Simulation summary

Calculations on a Ti-on-Zr substitution (Ti_Zr) (site 1 of 2) in ZrPdAs (P6_3/mmc) (1 out of 16) with r2SCAN yield a lattice constant a of 4.179 Å, a lattice constant c of 14.16 Å, a mean distance from the doped site to its 14 nearest neighbours of 3.083 Å and a change in volume per atom of -0.529 %.

Calculations on Sc2Cu2Si3 (P2_1/m) with r2SCAN yield a lattice constant a of 3.959 Å, a lattice constant b of 6.429 Å and a lattice constant c of 8.657 Å.

Calculations on an As-on-S substitution (As_S) (site 6 of 7) in TiMo3S7Se (Pm) (1 out of 28) with r²SCAN+D3(BJ) yield a lattice constant a of 5.603 Å, a lattice constant b of 3.204 Å, a lattice constant c of 12.37 Å, a mean distance from the doped site to its 3 nearest neighbours of 2.642 Å and a change in volume per atom of 0.533 %.

With r2SCAN, we obtain for Y3AlO6 (R-3) a lattice constant a of 9.245 Å and a lattice constant c of 10.58 Å.

With r2SCAN, we obtain for a Cd-on-Fe substitution (Cd_Fe) in LiFeSn2O6 (C2/c) (1 out of 4) (remark: not the ground state) a lattice constant a of 11.45 Å, a lattice constant b of 7.660 Å, a lattice constant c of 5.989 Å, a mean distance from the doped site to its 6 nearest neighbours of 2.262 Å and a change in volume per atom of 1.409 %.

With HSE06, we obtain for an Y-on-Sc substitution (Y_Sc) in Lu2ScAlO6 (C2/m) (1 out of 4) a lattice constant a of 9.330 Å, a lattice constant b of 5.399 Å, a lattice constant c of 5.330 Å, a mean distance from the doped site to its 6 nearest neighbours of 2.187 Å and a change in volume per atom of 2.262 %.

With PBEsol, we obtain for a Ni-on-Ir substitution (Ni_Ir) in IrRh7 (Fm-3m) (1 out of 4) a lattice constant a of 7.553 Å, a mean distance from the doped site to its 12 nearest neighbours of 2.663 Å and a change in volume per atom of -0.736 %.

With r2SCAN, we obtain for Ti4IrCo (P4/mmm) a lattice constant a of 3.032 Å and a lattice constant c of 9.689 Å.

Calculations on an Au-on-Ge substitution (Au_Ge) in spinel nickel orthogermanate (1 out of 4) with r2SCAN (remark: doubtful) yield a lattice constant a of 8.289 Å, a mean distance from the doped site to its 4 nearest neighbours of 2.092 Å and a change in volume per atom of 2.441 %.

With HSE06, we obtain for wurtzite-kesterite Ag2ZnSiS4 a lattice constant a of 6.442 Å, a lattice constant b of 6.603 Å and a lattice constant c of 10.21 Å.

With r2SCAN, we obtain for ordered SnSe0.25Te0.75 (P2/c) (remark: doubtful: the cell's symmetry or starting geometry may have kept it from a lower structure) a lattice constant a of 7.686 Å, a lattice constant b of 8.881 Å and a lattice constant c of 7.698 Å.

With PBEsol, we obtain for Mn6Ge2P (P-62m) a lattice constant a of 6.319 Å and a lattice constant c of 3.097 Å.

With r2SCAN, we obtain for Hf4ZrTiN6 (P3) a lattice constant a of 5.405 Å and a lattice constant c of 5.396 Å.

Calculations on Ba6NiCu (P-31c) with r2SCAN yield a lattice constant a of 7.848 Å, a lattice constant c of 15.08 Å, a density of 3.908 g/cm³, a mean distance to the nearest neighbour of 3.132 Å and a shortest distance between two atoms of 3.113 Å.

Calculations on Na substituting for Ba in Ba2LaRuO6 (R-3) (1 in 6) with r2SCAN (remark: not the ground state) yield a lattice constant a of 6.060 Å, a lattice constant c of 14.56 Å and a change in volume per atom of -1.633 %.

With HSE06, we obtain for a Bi-on-Zr substitution (Bi_Zr) in zirconium fluoride (ZrF4) (I4_1/amd) (1 out of 8) a lattice constant a of 6.567 Å, a lattice constant c of 5.833 Å, a mean distance from the doped site to its 8 nearest neighbours of 2.238 Å and a change in volume per atom of 2.249 %.

Calculations on CrFeCo2 (I-4m2) with PBEsol (remark: doubtful) yield a lattice constant a of 3.462 Å and a lattice constant c of 6.994 Å.

Calculations on a Ti-on-Zr substitution (Ti_Zr) in MgSc2Zr (P4/mmm) (1 out of 8) with r2SCAN yield a lattice constant a of 3.269 Å, a lattice constant c of 8.833 Å, a mean distance from the doped site to its 12 nearest neighbours of 3.169 Å and a change in volume per atom of -0.909 %.

Calculations on a N-on-S substitution (N_S) (site 3 of 4) in Ca2GeS4 (P2_1) (1 out of 16) with HSE06 yield a lattice constant a of 6.561 Å, a lattice constant b of 6.815 Å, a lattice constant c of 7.704 Å, a mean distance from the doped site to its nearest neighbour of 1.825 Å and a change in volume per atom of 1.008 %.

With r2SCAN, we obtain for IrPtSi4 (Fddd) a lattice constant a of 8.087 Å, a lattice constant b of 8.090 Å and a lattice constant c of 11.42 Å.

Calculations on a Fe-on-Ru substitution (Fe_Ru) (next to 8 Al, 1 Ni and 5 Ru) in TaRu3Ni3Al5 (P4mm) (1 out of 12) with PBEsol yield a lattice constant a of 2.988 Å, a lattice constant c of 17.31 Å, a mean distance from the doped site to its 14 nearest neighbours of 2.701 Å and a change in volume per atom of -0.637 %.

With r2SCAN, we obtain for a Bi-on-Sr substitution (Bi_Sr) in rock-salt strontia (Fm-3m) (1 out of 16) a lattice constant a of 5.155 Å, a mean distance from the doped site to its 6 nearest neighbours of 2.486 Å and a change in volume per atom of -0.837 %.

With r2SCAN, we obtain for ordered GaP0.5Sb0.5 (P1) a lattice constant a of 4.092 Å, a lattice constant b of 7.108 Å and a lattice constant c of 10.79 Å.

Calculations on a C-on-O substitution (C_O) (site 3 of 4) in BaNb7O9 (P4/mmm) (5.56% C-doped) with r2SCAN yield a lattice constant a of 4.207 Å, a lattice constant c of 12.46 Å, a mean distance from the doped site to its 4 nearest neighbours of 2.077 Å and a change in volume per atom of 0.461 %.